Calculated properties

C-type yttrium(III) oxide, missing Y atom, charge +2, spin 3/2, on the Y site with 6 O at a mean 2.28 Å, about C2 symmetry, nucleus: Y with 6 O at 2.22 to 2.32 Å, 2.29 Å from the atom with the most spin, mean of 2 alike
functional: DD-PBE0 on HSE06 geometries
remark: the state is in doubt; the ground state is unsure; the isotropic part lacks core polarization
⁸⁹Y isotropic hyperfine coupling constant: 2.20 MHz
A$_{dip}$(⁸⁹Y) (A∥ = A$_{iso}$ + 2A_dip): 0.09 MHz

diamond cubic elemental silicon, substitutional Y, charge 0, spin 1/2, about C1 symmetry, nucleus: Y with 6 Si at 2.70 to 3.31 Å, part of the defect, 2.8 Å from the atom with the most spin
functional: r²SCAN on HSE06 geometries
remark: sensitive to the k-mesh; the isotropic part lacks core polarization
⁸⁹Y isotropic hyperfine coupling constant: -6.27 MHz
A$_{dip}$(⁸⁹Y) (A∥ = A$_{iso}$ + 2A_dip): -5.86 MHz

4H-carborundum [P6$_3$mc, No. 186], Y atom occupying a Si lattice site, 4H polytype, charge 0, spin 1/2, on the quasi-cubic site of Si, about Cs symmetry, nucleus: Y with 5 C at 2.20 to 2.91 Å, part of the defect, 2.23 Å from the atom with the most spin
functional: DD-PBE0 on HSE06 geometries
remark: the isotropic part lacks core polarization
⁸⁹Y isotropic hyperfine coupling constant: 0.53 MHz
A$_{dip}$(⁸⁹Y) (A∥ = A$_{iso}$ + 2A_dip): -12.9 MHz

monoclinic hafnium dioxide [P2$_1$/c, No. 14], Y atom occupying a Hf lattice site, charge +1, spin 1, about C1 symmetry, nucleus: Y with 7 O at 2.17 to 2.36 Å, part of the defect, 2.36 Å from the atom with the most spin
functional: r²SCAN on HSE06 geometries
remark: a lower, rearranged state exists; the isotropic part lacks core polarization
⁸⁹Y isotropic hyperfine coupling constant: -0.63 MHz
A$_{dip}$(⁸⁹Y) (A∥ = A$_{iso}$ + 2A_dip): -0.86 MHz

anatase titania, Y atom occupying a Ti lattice site, charge +1, spin 1, about D2d symmetry, nucleus: Y with 6 O at 2.14 to 2.33 Å, part of the defect, 2.33 Å from the atom with the most spin
functional: HSE06 hybrid DFT
remark: a lower, rearranged state exists; the isotropic part lacks core polarization
⁸⁹Y isotropic hyperfine coupling constant: 5.09 MHz
A$_{dip}$(⁸⁹Y) (A∥ = A$_{iso}$ + 2A_dip): 0.34 MHz

beta-Si3N4 [P63/m], Y on Si's site, charge -2, spin 1/2, about Cs symmetry, nucleus: Y with 5 N at 2.11 to 2.75 Å, part of the defect and with the most spin
functional: DD-PBE0 on HSE06 geometries
remark: hardly checked against measurements for such a metal; this charge is never the stable one; the orbital term is left out, and may be large; the isotropic part lacks core polarization
⁸⁹Y isotropic hyperfine coupling constant: -19.0 MHz
A$_{dip}$(⁸⁹Y) (A∥ = A$_{iso}$ + 2A_dip): -6.47 MHz

cubic indium sesquioxide, Y atom occupying an In lattice site, charge +1, spin 1/2, on the In site with 6 O at a mean 2.19 Å, about C2 symmetry, nucleus: Y with 6 O at 2.19 to 2.30 Å, part of the defect, 3.69 Å from the atom with the most spin
functional: r²SCAN on HSE06 geometries
remark: the isotropic part lacks core polarization
⁸⁹Y isotropic hyperfine coupling constant: 0.01 MHz
A$_{dip}$(⁸⁹Y) (A∥ = A$_{iso}$ + 2A_dip): 0.07 MHz